Calculated properties

| crystal | symmetry | system | method | remark | result |
|---|---|---|---|---|---|
| Zr4C2NO | No. 74 | - | SevenNet-l3i5 (machine-learned potential) | - | bulk elastic modulus 224 GPa |
| normal spinel MgAl2O4 | - | - | r2SCAN | doubtful: the k-mesh, or the interpolation on it, may be too coarse | strong-absorption onset (α = 10 μm⁻¹) 6.515 eV |
| TiTaRh5Pt | No. 25 | - | HSE06 | - | E_form -0.9 eV/atom |
| HfZrVSe6 | No. 146 | - | PBEsol+DMFT | - | largest long-lived d-shell local moment in the paramagnetic state 1.273 μ_B; largest instantaneous d-shell moment m_inst 2.071 μ_B; quasiparticle mass renormalization 2.056 |
| Ta7Nb | No. 47 | - | HSE06 | - | calculated band gap Eg 0.0 eV |
| Co7Ni2Cu | No. 156 | - | EAM (force field) | - | bulk elastic modulus 174 GPa |
| MnSn2O2Cl2 | No. 12 | 120° spiral spin structure | LDA | - | magnetization M 0.0 μ_B/atom |
| Y3Sc2SiTe5 | No. 12 | (010)-plane biaxial strain: -0.8% | HSEsol+SOC | - | calculated band gap Eg 0.0 eV |
| InB2As3 | P63/m | - | rVV10 | - | mean density of states in a window of roughly ±0.4 eV centred on EF 0.165 states/eV per atom |
| CdHg3Te4 | No. 31 | (001)-plane biaxial strain: -1.5% | r2SCAN | - | volume per atom 35 A^3/atom |
| Cu4Al | No. 87 | - | PET-OMat-S (machine-learned potential) | - | E_form -0.2 eV/atom |
| Nb3GeO6 | No. 182 | biaxially strained by +1.6% in the (0001) plane, cell otherwise fixed | r2SCAN | - | average distance from each atom to its closest neighbor 2.137 Å; minimum first-shell coordination distance d_min of O 2.107 Å; first-shell O bond distance (max.) 2.469 Å |
| Ti3NbCoAl5 | No. 99 | uniaxially strained by -3% along [001] | PET-OMAD-S (machine-learned potential) | - | volume per atom 15 A^3/atom |
| Hf4MnCu | No. 123 | uniaxially strained by +1% along [100] | PBEsol | doubtful | mean density of states in a window of roughly ±0.2 eV centred on EF 1.279 states/eV per atom; maximum atom-resolved spin moment 0.365 μ_B |
| C2H8ClNOGe | P-1 | - | r2SCAN+D3(BJ) | doubtful | hole eff. mass (directional harmonic avg.) 4.714 m_e |
| ScHf3C2Te2 | No. 164 | ordered, space group P-3m1, 17% unlike pairs | PET-MAD-S 1.6 (machine-learned potential) | - | bulk elastic modulus 129 GPa |